Computed values

- W3Cr (Fm-3m, no. 225): r2SCAN+rVV10 average DOS within approximately ±0.2 eV of the Fermi level 0.434 states/eV per atom, mean magnitude of the group velocity on the Fermi surface 4.429 10⁵ m/s
- CuPtSb (110) (F-43m, no. 216), 12.9 Å thick film: BLYP average DOS within approximately ±0.2 eV of the Fermi level 0.492 states/eV per atom
- V2Au3 (110) (P4/nmm, no. 129), 7.0 Å thick film: GGA-PBEsol (remark: not the ground state; doubtful: the cells may be in different spin or electronic states, so their differences needn't come from the stated change) average DOS within approximately ±0.2 eV of the Fermi level 1.099 states/eV per atom, near-EF spin polarization 19.42 %
- Ti2RuCoSi2 (100) (Pmn21, no. 31), 7.6 Å thick film: r²SCAN average DOS within approximately ±0.2 eV of the Fermi level 0.759 states/eV per atom
- CrRu3 (0001) (P63/mmc, no. 194), 4.2 Å thick film: MGGAC average DOS within approximately ±0.2 eV of the Fermi level 1.147 states/eV per atom
- WPt5Zn4 (110) (P4/mmm, no. 123), 7.9 Å thick film: GGA-PBEsol average DOS within approximately ±0.2 eV of the Fermi level 0.493 states/eV per atom
- Y2PdGa (110) (Fm-3m, no. 225), 7.4 Å thick film: HSE average DOS within approximately ±0.2 eV of the Fermi level 0.534 states/eV per atom
- TiTaMo2 (Cmcm, no. 63): r²SCAN average DOS within approximately ±0.2 eV of the Fermi level 1.242 states/eV per atom
- Zr3NbN4 (11-20) (R-3m, no. 166), 6.4 Å thick film: GGA-PBEsol average DOS within approximately ±0.2 eV of the Fermi level 0.488 states/eV per atom
- FeAl5 (Pmma), (001) surface, 20.8 Å film: GGA-PBEsol average DOS within approximately ±0.2 eV of the Fermi level 0.451 states/eV per atom
- Y4ZnGa3 (Imm2), (100) surface, 6.0 Å film: GGA-PBEsol average DOS within approximately ±0.2 eV of the Fermi level 1.195 states/eV per atom
- CoCu5Al (11-20) (R3m, no. 160), 3.8 Å thick film: r2SCAN+rVV10 (remark: doubtful) average DOS within approximately ±0.2 eV of the Fermi level 0.526 states/eV per atom
- Ti2MnIn (110) (P4/mmm, no. 123), 4.3 Å thick film: r2SCAN+rVV10 average DOS within approximately ±0.2 eV of the Fermi level 0.748 states/eV per atom
- V2Ru2Ga (110) (Cmcm, no. 63), 5.9 Å thick film: DFT-LDA average DOS within approximately ±0.2 eV of the Fermi level 0.893 states/eV per atom
- Rh2Pd7 (10-10) (P-31m, no. 162), 16.3 Å thick film: optPBE-vdW average DOS within approximately ±0.2 eV of the Fermi level 2.098 states/eV per atom
- MoPd5, (10-10) film, about 8 Å thick ({11-20} on the underlying hexagonal axes): GGA-PBEsol average DOS within approximately ±0.2 eV of the Fermi level 1.051 states/eV per atom
- Ta3VW4 (P4/mmm, no. 123): HSEsol average DOS within approximately ±0.2 eV of the Fermi level 0.660 states/eV per atom
- YPt2In (P21/m, no. 11): HSE (remark: doubtful) average DOS within approximately ±0.2 eV of the Fermi level 0.432 states/eV per atom
- NbRh (110) (P21/m, no. 11), 9.5 Å thick film: GGA-PBEsol average DOS within approximately ±0.2 eV of the Fermi level 0.962 states/eV per atom
- Mg3Ir2PdIn3, (10-10) slab, ≈13-Å-thick layer with the outermost In substituted by Al, indices in the ordered crystal's lattice basis: r²SCAN average DOS within approximately ±0.2 eV of the Fermi level 0.389 states/eV per atom
- YbIn3, (111) slab, thickness of about 8 Å, with substitution of the outermost In by Pb: GGA-PBEsol (remark: doubtful) average DOS within approximately ±0.2 eV of the Fermi level 0.178 states/eV per atom
- CoPt3Ni3 (11-20) (R3m, no. 160), 5.3 Å thick film: r²SCAN average DOS within approximately ±0.2 eV of the Fermi level 0.836 states/eV per atom, near-EF spin polarization -50.12 %, largest on-site spin moment 2.167 μB
- B2 AgCd (110), 11.7 Å thick film: GGA-PBEsol (remark: doubtful) average DOS within approximately ±0.2 eV of the Fermi level 0.370 states/eV per atom
- CaMg4Au2 (001) (P42/mnm, no. 136), 11.1 Å thick film: HSE (remark: doubtful) average DOS within approximately ±0.2 eV of the Fermi level 0.397 states/eV per atom
- IrCo8 (I4/mmm): BEEF-vdW average DOS within approximately ±0.2 eV of the Fermi level 1.211 states/eV per atom, near-EF spin polarization -58.74 %, largest on-site spin moment 1.671 μB
- Sc5Fe (C2/m, no. 12): vdW-DF-C09 average DOS within approximately ±0.2 eV of the Fermi level 1.256 states/eV per atom
- PtPdNi2 (R3m), (11-20) surface, 6.7 Å film: HSE average DOS within approximately ±0.2 eV of the Fermi level 0.296 states/eV per atom, near-EF spin polarization -2.36 %, largest on-site spin moment 1.438 μB
- SrIn2Bi, (100) slab, ≈10-Å-thick layer with the outermost In substituted by Al, indices in the ordered crystal's lattice basis: GGA-PBEsol average DOS within approximately ±0.2 eV of the Fermi level 0.523 states/eV per atom
- Ba3Sr3Ca (0001) (P63/m, no. 176), 10.3 Å thick film: r²SCAN average DOS within approximately ±0.2 eV of the Fermi level 1.639 states/eV per atom
- AuInSb (11-20) (P3m1, no. 156), 8.1 Å thick film: r²SCAN average DOS within approximately ±0.2 eV of the Fermi level 0.498 states/eV per atom
- MgLaZnIn2 (100) (I-4m2, no. 119), 9.0 Å thick film: MS0 average DOS within approximately ±0.2 eV of the Fermi level 0.613 states/eV per atom
- Co4ZnGa3 (10-10) (R-3m, no. 166), 3.5 Å thick film: r²SCAN average DOS within approximately ±0.2 eV of the Fermi level 0.514 states/eV per atom, near-EF spin polarization -5.04 %, largest on-site spin moment 1.971 μB